First-principles data

Within PBEsol+DMFT, RhIrMo₂ in P4/mmm is found to have a largest local d moment surviving at long times in the paramagnet of 0.058 Bohr magnetons, a largest instantaneous d-shell magnetic moment of 1.762 Bohr magnetons and a quasiparticle mass enhancement of 1.101.